{"formula": "Mn3Nb2Ta", "sg": "P4/mmm, #123", "xc": "r2SCAN meta-GGA", "softest optical mode frequency at q = 0 (negative if unstable) [cm^-1]": 93.25}
{"formula": "Ta2GeB", "sg": "P6_3/mmc, #194", "xc": "PET-OMat-S (machine-learned potential)", "E_f [eV/atom]": -0.52}
{"formula": "SnLaKF6", "sg": "P3, #143", "xc": "EV93", "relative permittivity εr (electronic contribution, averaged over directions)": 2.819, "direction-averaged n(0)": 1.679, "signed birefringence (nε − nω)": 0.038}
{"formula": "TaWV2S8", "sg": "Pmm2", "case": "+2.4% biaxial strain in the (010) plane, other dimensions held", "xc": "rVV10", "magnetization M [μB/atom]": 0.16}
{"formula": "CuZr2B2", "sg": "Cmmm, #65", "xc": "HSE06 hybrid DFT", "D(E) averaged from about 0.2 eV below to about 0.2 eV above EF [states/eV per atom]": 0.367}
{"formula": "GaAgMg2Te4", "sg": "I-42m, #121", "xc": "DFT-LDA", "Debye temperature from elastic constants [K]": 183.5}
{"formula": "ReSTe", "sg": "F-43m, #216", "xc": "HSE06 hybrid DFT", "calculated minimum direct band gap [eV]": 1.143}
{"formula": "NiIrMo2", "sg": "Pmm2, #25", "xc": "r2SCAN meta-GGA", "lattice parameter a [Å]": 2.713, "length of lattice vector b [Å]": 4.325, "c lattice constant [Å]": 4.752, "ρ [g cm⁻³]": 13.19, "nearest-neighbor distance averaged over all atoms [Å]": 2.662}